DFT results

Formula & Symmetry & Functional & Result & experiment \\
\hline
MnPd & P4/mmm & revTPSS & highest magnetic moment on any atom 3.79 μ_B; net magnetization 0.00 T; absolute value of the spin polarization at EF 0.00 %; lowest energy among non-FM spin configurations, referenced to FM -286 meV per magnetic atom & MnPd (CuAuI type, P4/mmm): ordered moment = 4.4 μB (for Mn, 298 K, neutron diffraction) \\
barium manganese oxide BaMn₂O₄ & P2₁/m, No. 11 & r²SCAN+U & highest magnetic moment on any atom 3.34 μ_B; net magnetization 0.00 T; lowest energy among non-FM spin configurations, referenced to FM -72 meV per magnetic atom & - \\
molybdenum manganese boride MoMn₂B₄ & Immm, No. 71 & r2SCAN meta-GGA & highest magnetic moment on any atom 2.21 μ_B; net magnetization 0.83 T; absolute value of the spin polarization at EF 23 %; lowest energy among non-FM spin configurations, referenced to FM 13.3 meV per magnetic atom & - \\
intermetallic MnCo & P4/mmm, No. 123 & DFT (PBEsol) & highest magnetic moment on any atom 2.13 μ_B; net magnetization 0.00 T; absolute value of the spin polarization at EF 0.00 % & - \\
lanthanum manganese zinc germanide La₂Mn₃ZnGe₄ & P-4m2, No. 115 & r2SCAN meta-GGA & highest magnetic moment on any atom 3.72 μ_B; net magnetization 0.00 T; absolute value of the spin polarization at EF 0.00 %; lowest energy among non-FM spin configurations, referenced to FM -70.9 meV per magnetic atom & - \\
sodium copper fluoride NaCu₃F₇ & C2/c, No. 15 & r²SCAN+U & highest magnetic moment on any atom 0.80 μ_B; net magnetization 0.00 T; lowest energy among non-FM spin configurations, referenced to FM -18 meV per magnetic atom & - \\
Ca₅Si₃F & I4/mcm, No. 140 & r2SCAN meta-GGA & highest magnetic moment on any atom 0.09 μ_B; net magnetization 0.05 T; absolute value of the spin polarization at EF 52 %; lowest energy among non-FM spin configurations, referenced to FM 11 meV per magnetic atom & - \\
strontium copper tin oxide SrCu₃Sn₄O₁₂ & Im-3, No. 204 & r²SCAN+U & highest magnetic moment on any atom 0.70 μ_B; net magnetization 0.15 T; lowest energy among non-FM spin configurations, referenced to FM 1 meV per magnetic atom & - \\
magnesium iron chromium oxide MgFeCrO₄ & Imma, No. 74 & r²SCAN+U & highest magnetic moment on any atom 4.01 μ_B; net magnetization 0.31 T; lowest energy among non-FM spin configurations, referenced to FM -38 meV per magnetic atom & - \\
calcium technetium oxide CaTcO₃ & Pnma, No. 62 & r2SCAN meta-GGA & highest magnetic moment on any atom 1.53 μ_B; net magnetization 0.00 T; lowest energy among non-FM spin configurations, referenced to FM -241 meV per magnetic atom & - \\
ruthenium iron silicide Ru₂FeSi & R-3m, No. 166 & r2SCAN meta-GGA & highest magnetic moment on any atom 3.24 μ_B; net magnetization 0.00 T; absolute value of the spin polarization at EF 0.00 %; lowest energy among non-FM spin configurations, referenced to FM -70 meV per magnetic atom & Ru2FeSi (Heusler, L21/B2, Fm-3m): ordered moment = 3.7 μB (for Fe, 4.2 K) \\
FeSbO4 & I41md & r²SCAN+U & highest magnetic moment on any atom 4.00 μ_B; net magnetization 0.00 T; lowest energy among non-FM spin configurations, referenced to FM -102 meV per magnetic atom & - \\
intermetallic Fe₄Co & I4/mmm, No. 139 & r2SCAN meta-GGA & highest magnetic moment on any atom 2.90 μ_B; net magnetization 2.51 T; absolute value of the spin polarization at EF 39 %; lowest energy among non-FM spin configurations, referenced to FM 151 meV per magnetic atom & - \\
iron gallium germanide Fe₁₅GaGe₄ & P4/mmm, No. 123 & r2SCAN meta-GGA & highest magnetic moment on any atom 2.74 μ_B; net magnetization 1.82 T; absolute value of the spin polarization at EF 18 %; lowest energy among non-FM spin configurations, referenced to FM 45 meV per magnetic atom & - \\
intermetallic MgFePt₆ & Fm-3m, No. 225 & r2SCAN meta-GGA & highest magnetic moment on any atom 3.60 μ_B; net magnetization 0.00 T; absolute value of the spin polarization at EF 0.00 %; lowest energy among non-FM spin configurations, referenced to FM -50.3 meV per magnetic atom & - \\
yttrium manganese sulfide Y₂MnS₄ & Cmc2₁, No. 36 & r2SCAN meta-GGA & highest magnetic moment on any atom 4.34 μ_B; net magnetization 0.00 T; lowest energy among non-FM spin configurations, referenced to FM -11 meV per magnetic atom & - \\
sodium copper nickel oxide NaCu₃Ni₄O₁₂ & Im-3, No. 204 & r2SCAN meta-GGA & highest magnetic moment on any atom 0.58 μ_B; net magnetization 0.13 T; absolute value of the spin polarization at EF 74 %; lowest energy among non-FM spin configurations, referenced to FM 27 meV per magnetic atom & - \\
intermetallic Ni₃Rh₁₃ & Amm2, No. 38 & r2SCAN meta-GGA & highest magnetic moment on any atom 1.10 μ_B; net magnetization 0.63 T; absolute value of the spin polarization at EF 1 %; lowest energy among non-FM spin configurations, referenced to FM 29.6 meV per magnetic atom & - \\
cesium potassium cobalt oxide Cs₂K₄Co₂O₅ & P4₂/mnm, No. 136 & r²SCAN+rVV10 & highest magnetic moment on any atom 2.22 μ_B; net magnetization 0.00 T; lowest energy among non-FM spin configurations, referenced to FM -91 meV per magnetic atom & - \\
CoOF & Pmn2₁, No. 31 & r²SCAN+U & highest magnetic moment on any atom 2.82 μ_B; net magnetization 0.00 T & - \\
titanium thallium antimonide Ti₆TlSb & Amm2, No. 38 & r2SCAN meta-GGA & highest magnetic moment on any atom 0.93 μ_B; net magnetization 0.00 T; absolute value of the spin polarization at EF 0.00 % & - \\
Ca2IrN2 & I4/mmm & r2SCAN meta-GGA & highest magnetic moment on any atom 0.19 μ_B; net magnetization 0.00 T; absolute value of the spin polarization at EF 0.00 %; lowest energy among non-FM spin configurations, referenced to FM -6 meV per magnetic atom & - \\
vanadium sulfide VS & P6₃/mmc, No. 194 & r2SCAN meta-GGA & highest magnetic moment on any atom 2.22 μ_B; net magnetization 0.00 T; lowest energy among non-FM spin configurations, referenced to FM -354 meV per magnetic atom & - \\
scandium manganese silicide Sc₄Mn₄Si₇ & I4/mmm, No. 139 & r2SCAN meta-GGA & highest magnetic moment on any atom 2.35 μ_B; net magnetization 0.00 T; absolute value of the spin polarization at EF 0.00 %; lowest energy among non-FM spin configurations, referenced to FM -50 meV per magnetic atom & - \\